Sn4GeTe5(11-20) surface (space group R-3m), 4.4 Å thin film by mBEEF -> ionization potential (IP) 4.65 eV